Computed values

According to r2SCAN+rVV10, LuCoH$_3$ (100) (Cmcm, No. 63) (3.5 Å thick layer) has a largest atomic spin magnetic moment of 0.975 μ_B.
According to PBEsol, a neutral Ba vacancy (V$_\text{Ba}$) in BaFeRhP$_2$ (I$\bar{4}$m2, No. 119) (25-atom supercell, elemental reference states) has an E$_f$ of 2.74 eV.
At the r2SCAN+D3(BJ)+SOC level, a Rh atom occupying a Sn lattice site (Rh$_\text{Sn}$) in 1T-tin diselenide (P$\bar{3}$m1, No. 164) (site fraction 1/9) (remark: doubtful: it includes the strain energy of another functional's geometry) shows a substitutional energy of 0.03 eV.
According to PET-OMat-S (machine-learned potential), HfZr3Ni4Au2 (Amm2) has a shear sound speed (polycrystalline) of 2.278 km s⁻¹ and a θ$_D$^el of 299.4 K.
At the LDA level, a Sb atom occupying a Ga lattice site (Sb$_\text{Ga}$) in rock-salt gallium nitride (site fraction 1/27) (remark: doubtful: it includes the strain energy of another functional's geometry) shows a substitutional energy of 2.66 eV.
At the HSE12s level, a 2D slab of NbAsSe$_5$ shows a density of states within about 0.4 eV of the Fermi energy of 0.291 states/eV per atom.
According to HSE06, Na$_2$SnICl$_3$ (Amm2, No. 38) has a computed energy gap of 3.47 eV.
At the r2SCAN+SOC level, LaScRhSi$_2$ (100) (I$\bar{4}$m2, No. 119) (4.2 Å thick layer) (remark: doubtful) shows a density of states within about 0.2 eV of the Fermi energy of 0.673 states/eV per atom.
At the LDA level, P substituting for S in Be2SSe (P-4m2) (1 in 16) (remark: doubtful: the moment doesn't fit the electron count, so bands are partly filled on this k-mesh) shows a total magnetic moment per cell of 0.752 μ_B and a largest atomic spin magnetic moment of 0.164 μ_B.
According to r2SCAN, a neutral Al vacancy (site 1 of 3) in Y2RhAl8 (P4/mmm) (33-atom cell) has a density of states within about 0.4 eV of the Fermi energy of 0.288 states/eV per atom.
At the r2SCAN level, K$_2$AlH$_5$ (P4/mmm, No. 123) shows a length of lattice vector a of 5.837 angstrom and a c-axis length of 3.616 angstrom.
According to HISS, a 2D slab of MnCoO$_4$ (C2/m, No. 12) (3-layer stack) (remark: doubtful: this k-mesh is coarse for a metal) has an electron affinity of 6.84 eV.
At the optB88-vdW level, Sr$_3$Au$_2$Sn$_2$ (001) (C2/m, No. 12) (7.6 Å thick layer) shows a work function φ of 3.25 eV.
According to r2SCAN+rVV10, Cd substituting for Ni in 2H-BaNiO3 (P63/mmc) (1 in 6) has a total magnetic moment per cell of 2 μ_B and a largest atomic spin magnetic moment of 0.278 μ_B.
At the PBEsol level, K2MgZrSe2S2 (P2/m) (remark: doubtful) shows a static relative permittivity of 31.2.
According to PBEsol+D3(BJ), K$_3$GaH$_6$ (Fm$\bar{3}$m, No. 225) has a formation energy per atom of -0.16 eV/atom.
According to PBEsol, TbAgTe$_2$ (P$\bar{4}$2$_1$m, No. 113) (remark: not the ground state) has a length of lattice vector a of 6.943 angstrom, a c-axis length of 4.713 angstrom, a density of 7.631 g/cm³, a mean nearest-neighbour distance of 2.889 angstrom and a shortest interatomic distance of 2.862 angstrom.
At the r2SCAN+SOC level, N substituting for P (site 1 of 2) in In6P2As3Sb (P3m1) (1 in 6) shows a substitutional energy of 1.68 eV.
At the mBEEF level, SnGe$_4$ (C2/m, No. 12) (remark: doubtful) shows a density of states within about 0.4 eV of the Fermi energy of 0.112 states/eV per atom.
According to PBEsol, neutral Si on the Al site (Si$_\text{Al}$) in Sc$_3$MnAl$_3$Si$_2$ (P31m, No. 157) (27-atom supercell, elemental reference states) (remark: not the ground state) has an E$_f$ of -0.27 eV.
According to BEEF-vdW, CsTiTe$_2$ (C2/c, No. 15) (remark: doubtful: it includes the strain energy of another functional's geometry) has a formation energy per atom of -0.92 eV/atom.
At the LDA level, a (001) slab of GaAlCl$_4$ (gallium(I) tetrachloroaluminate) (P2$_1$/c, No. 14) (14.1 Å thick layer) shows an electron affinity of 3.10 eV.
According to r2SCAN+SOC, BaPdGe$_2$ (R$\bar{3}$m, No. 166) (remark: doubtful: it includes the strain energy of another functional's geometry) has a formation energy per atom of -0.66 eV/atom.
At the PBEsol level, a neutral O vacancy (V$_\text{O}$) (next to 1 Hf and 2 Mn) in HfMnO$_4$ (P2/c, No. 13) (24-atom supercell, elemental reference states) (remark: not the ground state) shows an E$_f$ of 3.84 eV.
At the PET-OMat-S (machine-learned potential) level, a Si atom occupying a Ge lattice site (Si$_\text{Ge}$) in alpha-ThSi2-type lanthanum digermanide (site fraction 1/20) shows a substitutional energy of 0.13 eV.
At the PBEsol level, Rh$_2$InP (Pmmn, No. 59) shows a θ$_D$^el of 366.1 K.
At the PBEsol level, Sc5SiSe3S (Cm) shows an average volume per atom of 19.2 Å3/atom.
According to MS-PBEl, In$_6$NSbP$_2$As$_2$ (Cm, No. 8) has a computed energy gap of 0.00 eV.
At the PBEsol+SOC level, a (110) slab of CrIr$_4$ (approx. thickness: 8 Å, orientation: {210} (parent cubic basis), substitution: Co for outermost Ir) shows a magnetic moment per atom of 0.41 μ_B/atom.
At the r2SCAN level, a Zn atom occupying a Pd lattice site (Zn$_\text{Pd}$) (next to 3 Au, 5 Mg and 4 Pd) in Mg$_4$Pd$_5$Au$_4$ (P$\bar{1}$, No. 2) (site fraction 1/10) shows a density of states within about 0.4 eV of the Fermi energy of 0.311 states/eV per atom.
At the PBEsol level, CaMg$_2$Hg$_3$O$_6$ (C2/m, No. 12) shows a polycrystalline longitudinal sound velocity of 4.084 km s⁻¹, a shear sound speed (polycrystalline) of 1.849 km s⁻¹ and a θ$_D$^el of 255.0 K.
According to PBEsol, a neutral S vacancy (site 3 of 6) in Cd2ZnS3 (Cm) (36-atom cell, from the pure elements) has an E$_f$ of 2.78 eV.